an unsupported 2-cation-layer (111) slab cleaved from ferroelectric o-HfO₂ (Pca21) (top and bottom surfaces each with 4 adsorbed H₂O per 45 Å² cell, polar direction c) was studied in r2SCAN on r2SCAN+rVV10 geometries (remark: the same calculation in r2SCAN+rVV10 missed its lab check; includes the effect of the field from its faces' net charge), where its total-energy change on adsorption per H₂O added to the pristine slab (negative if stabilizing) equals -1.166 eV.

Within LAK on r2SCAN geometries, an In atom (bonded to 6 O; 3.62 Å from the defect) at an O vacancy (charge +2; the missing O was bonded to 2 Ga and 1 Zn; nearest metals Ga at 2.3 Å, Zn at 2.4 Å, Ga at 2.4 Å, Ga at 3.1 Å and In at 3.5 Å) in amorphous-phase InGaZnO₄ (remark: such values missed their lab check, which had only other elements; a learned potential made the glass) is found to have an indium-115 quadrupolar coupling C_Q of 180 MHz.

Within ωB97M-V//ωB97X-D3(BJ), gaseous Fe(PF3)3⁻ (quartet, anion of: tris(trifluorophosphine)iron) (remark: a ground state's spin is unsure) is found to have an electronic energy of the doublet relative to the quartet of 0.01 eV.

Within scalar-relativistic Hartree-Fock, an isolated neutral Tc–I atom pair (head-on approach along the lowest potential curve found, at the stated c.m. energy) (remark: not checked against measurements) is found to have a minimum approach distance at an energy of 1 eV of 2.144 Å, a minimum approach distance at an energy of 3 eV of 2.036 Å, a minimum approach distance at an energy of 10 eV of 1.814 Å, a minimum approach distance at an energy of 30 eV of 1.560 Å, a minimum approach distance at an energy of 100 eV of 1.256 Å and a minimum approach distance at an energy of 300 eV of 0.980 Å.

Within optB88-vdW//r2SCAN+rVV10, the reaction RuO4 → RuO4* (in which the surface's Si-N bond parts) at a full inhibitor layer of butanoic acid (bound by nPrCOOH + NH2* → C4H7O2* + NH3; 4.3 per nm²), less one molecule per cell, on NH₂/NH-terminated amorphous Si₃N₄ (4.3 NH₂/nm², 4.3 NH/nm²) (slab cell with a surface area of 1.16 nm²) (remark: not checked against measurements; from a constrained structure, not a true saddle; its edge-sharing tetrahedra may be unusually reactive; one patch of a glass that a learned potential made; other bonds change too; the slab has a lower form) is found to have an apparent activation energy relative to the separated reactants of 4.03 eV, a ΔE‡ (from the adsorbed state) of 4.58 eV and a ΔE‡ shift of the TS level by the inhibitor (inhibited − uninhibited, best site on each) of 3.84 eV.

Within LAK + Landauer transport, bcc Mo asymmetric Σ27 35.4° (1 4̄ 1)/(1̄1 4̄ 5) grain boundary with interstitial C (site ranked 14 of 67 by stability with a machine-learned interatomic potential (1 = most stable), 0.79 solute atoms/nm²) (remark: the same calculation in r2SCAN missed its lab check on pure metals' clean boundaries) is found to have an increase in resistance-area product over the clean boundary of 0.017 fΩ m², an AR of 1.01 fΩ m², a mean probability of electron backscattering into the (1 4̄ 1) grain for incidence from that grain of 54.8 %, a mean probability of electron backscattering into the (1̄1 4̄ 5) grain for incidence from that grain of 53.9 % and a ballistic Landauer conductance per unit area of 0.5365 ×10¹⁵ S/m².

gaseous Mo(NH2O)(OH)Cl2 was studied in ωB97M-V//ωB97X-D3(BJ), where its ground-state multiplicity equals 3.

Within DFT-PBEsol, S substituting for Co at the Σ11 (113)[1-10] symmetric tilt grain boundary in fluorite CoSi2 (1.07 solute atoms per nm²) (remark: not checked against measurements) is found to have a segregation energy relative to the equivalent site in bulk CoSi₂ (negative if bound), most stable site of -0.74 eV.